{"compound": "AgBi(SO4)2", "space_group": "R-3", "method": "r²SCAN", "energy offset between the first and second valence bands [eV]": 0.12}
{"compound": "RaNiOsO6", "space_group": "P312", "method": "r²SCAN+U", "basal-plane hole effective mass [m_0]": 6.5, "c-axis hole effective mass [m_0]": 11}
{"compound": "AgBiF5", "space_group": "C2/c", "method": "r²SCAN", "largest sphere-integrated spin magnetic moment [Bohr magnetons]": 0.49, "min E(other magnetic orders) − min E(altermagnetic orders) [meV per magnetic atom]": -2.6}
{"compound": "Ba2Al2Ge3", "space_group": "C2/m", "method": "r²SCAN", "real part of the relative permittivity at 633 nm": 9.8, "imaginary permittivity ε″ at 633 nm": 14}
{"compound": "SrRu4Ge6", "space_group": "I-42m", "method": "r²SCAN", "average QTAIM charge of Sr [e]": 1.36, "average QTAIM charge of Ru [e]": -0.51, "average QTAIM charge of Ge [e]": 0.11}
{"compound": "Sc7Au2Se2", "space_group": "Imm2", "method": "r²SCAN", "net spin moment [μB/atom]": 0.19}
{"compound": "Y2Ag3In", "space_group": "Fmmm", "method": "r²SCAN", "R(450 nm) [%]": 42, "R(550 nm) [%]": 56, "R(633 nm) [%]": 62, "R(650 nm) [%]": 62}
{"compound": "YSc2MgAu4", "space_group": "R-3m", "method": "r²SCAN", "unscreened Drude ħω_p [eV]": 3.87, "minimum unscreened ħω_p over polarizations [eV]": 3.76, "lowest plasmon energy ħω_pl [eV]": 11.97, "−ε_1/ε_2 at 633 nm": 0.59, "α_s (opaque sample) [%]": 36, "VLT (10 nm film) [%]": 40}
{"compound": "Gd2ReO5", "space_group": "P4/n", "method": "r²SCAN", "basal-plane hole effective mass [m_0]": 3.5, "c-axis hole effective mass [m_0]": 1.8}
{"compound": "BaCa3Si10O6N12", "space_group": "P1", "method": "r²SCAN", "effective mass m_n* for electrons 24° away from [1−10] [m_0]": 0.56, "m_e* along [110] [m_0]": 0.79, "effective electron mass along c* [m_0]": 5.7}
{"compound": "potassium tetratitanate (K2Ti4O9)", "space_group": "C2/m", "method": "r²SCAN", "ratio of bulk modulus to shear modulus": 2.06, "longitudinal wave speed c_L [km/s]": 6.11, "v_t [km/s]": 3.32, "Debye sound velocity v_D [km/s]": 3.70, "T_Debye [K]": 465, "minimum phonon thermal conductivity [W/m·K]": 1.3}
{"compound": "NbHTeSe", "space_group": "R3m", "method": "r²SCAN+rVV10", "occupied Te 5p band center relative to the valence band maximum [eV]": -2.45, "4p-projected electron count per Se site in the occupied bands": 4.3, "occupied Se 4p band center relative to the valence band maximum [eV]": -2.60}
{"compound": "Ho5O4(TeO3)2Cl3", "space_group": "C2/m", "method": "r²SCAN", "effective mass of electrons [m_0]": 1.20}
{"compound": "BaCu2(PO4)2", "space_group": "P-1", "method": "r²SCAN", "formation energy per atom [eV atom⁻¹]": -2.17}
{"compound": "Pd7AlGe2", "space_group": "I4/mmm", "method": "r²SCAN", "formation energy per atom [eV atom⁻¹]": -0.55}
{"compound": "IrSbAs", "space_group": "P21/c", "method": "r²SCAN", "magnitude of C_Q(As) [MHz]": 55.6, "highest ν_NQR(As) [MHz]": 32.1}
{"compound": "LaRhSn", "space_group": "P-62m", "method": "r²SCAN", "average QTAIM charge of La [e]": 1.41, "average QTAIM charge of Rh [e]": -1.21, "average QTAIM charge of Sn [e]": -0.20}
{"compound": "CeRhAl4Si2", "space_group": "P4/mmm", "method": "r²SCAN", "formation energy per atom [eV atom⁻¹]": -0.67}
{"compound": "Cu2MgSn3S8", "space_group": "R-3m", "method": "r²SCAN", "E_g (r2SCAN, no SOC) [eV]": 0.76, "measured": "Cu2MgSn3S8 (cubic, Fd-3m): band gap = 1.65 eV (powder)"}
{"compound": "Ti6Nb2Al", "space_group": "C2/m", "method": "r²SCAN", "colour parameter L*": 79, "a* value": 3, "colour coordinate b*": 2, "chroma C*": 3}
{"compound": "copper aluminium ditelluride (CuAlTe2)", "space_group": "Pm", "method": "r²SCAN+rVV10", "single-crystal elastic constant C46 [GPa]": -1.0}
{"compound": "ZrCu2P2", "space_group": "P-3m1", "method": "r²SCAN", "interband ε_2 at 3 eV": 17, "interband ε_2 at 5 eV": 7.7}
{"compound": "SmZnPO", "space_group": "R-3m", "method": "r²SCAN", "single-crystal elastic constant C11 [GPa]": 201, "single-crystal elastic constant C12 [GPa]": 76.4, "single-crystal elastic constant C13 [GPa]": 56.3, "single-crystal elastic constant C33 [GPa]": 188, "single-crystal elastic constant C44 [GPa]": 52.5, "single-crystal elastic constant C14 [GPa]": -1.9}
{"compound": "Sr2Co2O5", "space_group": "Cm", "method": "r²SCAN+U", "DOS effective mass m_d* of the conduction band [m_0]": 12, "effective conduction band density of states (300 K) [cm^-3]": 1.1e+21, "ΔE to next CB (same spin) [eV]": 0.00, "opposite-spin CB edge relative to the overall CB minimum [eV]": 0.03, "effective mass of a hole (m*_h) [m_0]": 3.1, "effective hole mass for density of states calculations [m_0]": 2.7}
{"compound": "CsZnNpTe3", "space_group": "Cmcm", "method": "r²SCAN+rVV10", "V/N [Å^3/atom]": 37.0}
{"compound": "SrLa2Te3", "space_group": "P-3m1", "method": "r²SCAN+rVV10", "remark": "metallic, and in good metals electrons carry most of the heat", "ratio of bulk modulus to shear modulus": 2.01, "longitudinal wave speed c_L [km/s]": 3.74, "v_t [km/s]": 2.05, "Debye sound velocity v_D [km/s]": 2.28, "T_Debye [K]": 208, "minimum phonon thermal conductivity [W/m·K]": 0.41}
{"compound": "Ti2MnCo3", "space_group": "P-3m1", "method": "r²SCAN", "single-crystal elastic constant C11 [GPa]": 304, "single-crystal elastic constant C12 [GPa]": 100, "single-crystal elastic constant C13 [GPa]": 89.7, "single-crystal elastic constant C33 [GPa]": 314, "single-crystal elastic constant C44 [GPa]": 92.6, "single-crystal elastic constant C14 [GPa]": 13.4}
{"compound": "MgAuF6", "space_group": "R-3", "method": "r²SCAN", "bulk modulus B_0 [GPa]": 34}
{"compound": "SrLa2MgRu", "space_group": "P4/mmm", "method": "r²SCAN", "ρλ product along the least favorable axis [×10⁻¹⁶ Ω m²]": 30.7}
{"compound": "WRu2Ir", "space_group": "Amm2", "method": "r²SCAN", "V/N [Å^3/atom]": 14.2}
{"compound": "ScPtGa", "space_group": "Pnma", "method": "r²SCAN", "interband ε_2 at 3 eV": 12, "interband ε_2 at 5 eV": 9.1}
{"compound": "Fr2CdBr2Cl2", "space_group": "I4/mmm", "method": "r²SCAN+rVV10 shifted to the HSE06 gap", "photon energy at which the direct absorption coefficient reaches 1 μm⁻¹ [eV]": 4.32, "computed absorption edge offset above E_g [eV]": 0.31, "photon energy at which the direct absorption coefficient reaches 10 μm⁻¹ [eV]": 5.10, "absorption coefficient at 589 nm from direct transitions [per μm]": 0.00, "η_max of an ideal 0.5 μm thick solar cell (direct transitions only) [%]": 0.0}